{"formula": "Na2 Pd1 S2", "sg": "Cmc2_1", "xc": "r2SCAN meta-GGA", "calculated min. direct gap [eV]": 1.67}
{"formula": "half-Heusler LiInSi", "xc": "r2SCAN with the gap of HSE06, with independent particles", "optical constant k of the film at 365 nm": 2.96, "thin-film refractive index (n) at λ = 365 nm": 4.48}
{"formula": "As1 Br1 I6 Mg2", "sg": "C2/m", "xc": "r2SCAN with independent particles and HSE06's gap, where absorption reaches 1 per μm", "E(α = 1 μm⁻¹) [eV]": 3.23}
{"formula": "cubic Laves phase MgZn2", "case": "spin-orbit: if heavy", "xc": "r2SCAN meta-GGA", "electrical resistivity due to phonon scattering at 300 K in the direction of highest conductivity (r²SCAN plus any spin-orbit coupling correction) [μΩ-cm]": 6.45, "r2SCAN electrical resistivity anisotropy ratio (max/min, including any SOC correction)": 1.00, "phonon contribution to the resistivity at 77 K from Ziman's formula with the r2SCAN functional and any spin-orbit coupling (SOC) correction [μΩ-cm]": 1.03, "phonon-limited TCR at 300 K (r2SCAN, including any SOC correction) [% per K]": 0.361, "Drude relaxation time at 300 K (r2SCAN, with any spin-orbit correction) [fs]": 18.9, "plasma frequency ωp (r²SCAN, with any spin-orbit correction) [eV]": 6.34}
{"formula": "La3 N3 Ni2", "sg": "I4/mmm", "xc": "r2SCAN meta-GGA", "total magnetic moment per atom [μ_B/atom]": 0.00}
{"formula": "Mo7 Si1", "sg": "Pm-3", "xc": "phonons alone in r2SCAN, at 300 K", "electron mean free path λ at 300 K (r2SCAN) [nm]": 2.8}
{"formula": "titanium dioxide", "sg": "C2/m", "experiment": "TiO2 (phase not stated): bulk modulus 214 GPa", "xc": "r2SCAN meta-GGA", "bulk modulus K [GPa]": 133}
{"formula": "Ba1 O6 Sn1 Te1", "sg": "P312", "xc": "HSE06 hybrid DFT", "calculated min. direct gap [eV]": 4.65, "calculated fundamental gap including spin–orbit effects [eV]": 4.56}
{"formula": "(211)-oriented Nb1 Ni1 surface", "sg": "Fd-3m", "case": "without spin polarization", "xc": "r2SCAN meta-GGA", "specific surface energy [J m⁻²]": 2.54}
{"formula": "As1 O6 Si1 Y1", "sg": "P312", "xc": "r2SCAN meta-GGA", "crystal density [g/cm3]": 4.97, "E_compound − E_competing phases [meV per atom]": 85, "cohesive energy [eV/atom]": 5.86}
{"formula": "Be3 Te4 Zn1", "sg": "P-43m", "xc": "r2SCAN meta-GGA", "average volume per atom [Å^3/atom]": 24.1}
{"formula": "Lu3 O12 Tm5", "sg": "R-3", "case": "temperature: 300", "xc": "r2SCAN meta-GGA", "c-axis lattice thermal conductivity at 300 K from the Boltzmann transport equation with r2SCAN [W/(m K)]": 13.89}
{"formula": "tantalum trisulfide", "sg": "Pnma", "xc": "r2SCAN meta-GGA", "hyperbolic window width ΔE [eV]": 1.41, "CIE 1976 a,b chroma": 12, "CIELAB lightness": 70, "a* value": 0.00, "b*": 12, "minimum principal-axis plasma energy ħω_p,min [eV]": 1.26}
{"formula": "cadmium fluoride", "sg": "P4_2/mnm", "experiment": "CdF2 (Fm-3m): density 6.39 g/cm³, cohesive energy 3.32 eV per atom (heats of formation)", "xc": "r2SCAN meta-GGA", "crystal density [g/cm3]": 5.45, "E_compound − E_competing phases [meV per atom]": 47, "cohesive energy [eV/atom]": 3.36}
{"formula": "Hf3Bi", "sg": "I-4", "xc": "r2SCAN+rVV10", "crystal density [g/cm3]": 13.51, "E_compound − E_competing phases [meV per atom]": 4, "cohesive energy [eV/atom]": 5.86, "density of states at the Fermi level [per eV per atom]": 0.59}
{"formula": "B2 F3 H7 P2", "sg": "P1", "xc": "r2SCAN+rVV10", "bulk modulus K [GPa]": 11}
{"formula": "ordered Ge0.25Si0.75S2", "sg": "P-4", "xc": "r2SCAN+rVV10", "G [GPa]": 21, "Young's modulus [GPa]": 52}
{"formula": "TiTaO4", "sg": "F222", "xc": "r2SCAN+U", "formation energy from the elements [eV/atom]": -3.18}
{"formula": "As1 Bi3 Ga3 In1", "sg": "R3m", "xc": "r2SCAN meta-GGA", "bulk modulus K [GPa]": 45}
{"formula": "N1 Na2", "sg": "Imm2", "case": "without spin polarization", "xc": "rev-vdW-DF2", "formation energy from the elements [eV/atom]": -0.01}
{"formula": "As2 Mg1 O6", "sg": "P-31m", "case": "temperature: 300", "xc": "r2SCAN meta-GGA", "max. principal κL (300 K, BTE, r2SCAN) [W/(m K)]": 24.91, "average LTC at 300 K excluding isotope scattering, from r2SCAN Boltzmann transport calculations [W/(m K)]": 19.91, "4-phonon to total scattering rate ratio for heat-carrying modes (phonon BTE, r2SCAN, 300 K) [%]": 3.8, "MFP below which phonons contribute 50% of κ_lat at 300 K (r²SCAN, BTE) [nm]": 45.0, "κph,a (300 K, r2SCAN BTE) [W/(m K)]": 24.91, "lattice thermal conductivity along the b axis at 300 K (BTE, r2SCAN) [W/(m K)]": 24.91}
{"formula": "La1 Sb2 Se6 Y1", "sg": "P2_1/c", "case": "gap: HSE06, wavelength: 1310, height: 262", "xc": "MPB, on r2SCAN with the gap of HSE06", "minimum center-to-center spacing of two waveguides at a wavelength of 1310 nm [nm]": 908}
{"formula": "Mo3 Se4 Te2", "sg": "Cm", "xc": "r2SCAN+rVV10", "formation energy from the elements [eV/atom]": -0.59}
{"formula": "potassium thiogallate", "sg": "C2/c", "xc": "r2SCAN+rVV10", "total magnetic moment per atom [μ_B/atom]": 0.00}